Simulation summary

Formula & Space group & System & Functional & Remark & Result \\
\hline
nickel stannate & R-3 & - & r2SCAN+U & - & magnetic moment 0.0 μB per atom \\
orthorhombic silicon diarsenide & - & - & r2SCAN+rVV10 & without LO-TO splitting & highest zone-center phonon 445 cm⁻¹ \\
NbCuO3 & C2/m & - & r2SCAN & - & density 4.93 g/cm³; energy above competing phases 32 meV/atom; cohesive energy 5.91 eV/atom \\
Sn2Sb2Se5 & Pnma & - & HSE06 & - & theoretical band gap 1.0 eV \\
Pd3S & Cmcm & - & r2SCAN+rVV10 & - & magnetic moment 0.0 μB per atom \\
BiHgP & P3m1 & - & optB86b-vdW & - & magnetic moment 0.0 μB per atom \\
ZnMoTi2 & P4/mmm & (110) surface plane & r2SCAN+rVV10 & - & surface energy 2.4 J/m² \\
AlNbHf2 & Cmcm & - & the Boltzmann equation for a metal (on r2SCAN's electron-phonon coupling, with PBEsol's spin-orbit correction) & - & mean free path of electrons at 300 K in r2SCAN, with any correction for spin-orbit coupling 2.5 nm; phonon-limited resistivity at 300 K 89.10 μΩ cm; resistivity at 300 K of a square wire 8 nm wide in r2SCAN, with any correction for spin-orbit coupling 99.4 μΩ cm; Drude lifetime of the electrons at 300 K in r2SCAN, with any correction for spin-orbit coupling 7.7 fs; ratio of the highest to the lowest resistivity by direction in r2SCAN, with any correction for spin-orbit coupling 1.25; phonon-limited resistivity at 300 K along the best direction in r2SCAN, with any correction for spin-orbit coupling 80.33 μΩ cm \\
AgCuCdGeSe4 & I-4 & - & r2SCAN & - & volume 25 Å³ per atom \\
ScBiSr2O6 & P21/c & - & DD-r2SCANH with spin-orbit coupling & - & excess of the least direct gap over the band gap by DD-r2SCANH 0.12 eV \\
PtRhSr6 & P-31c & - & r2SCAN & - & density 4.10 g/cm³; energy above competing phases 1 meV/atom; cohesive energy 3.11 eV/atom; states at Fermi level 0.59 per eV per atom \\
Bi3LiO6 & R3 & - & r2SCANh & - & magnetic moment 0.0 μB per atom \\
Cu7Ge & Fm-3m & - & r2SCAN & - & volume 12 Å³ per atom \\
Cu2PbSiS4 & P3221 & (10-10) surface plane & r2SCAN & - & surface energy 0.4 J/m² \\
Pt5Te4 & P21/c & - & r2SCAN & - & volume 22 Å³ per atom \\
Ru3Ta2Pu & P4/mmm & - & r2SCAN & - & theoretical band gap 0.0 eV \\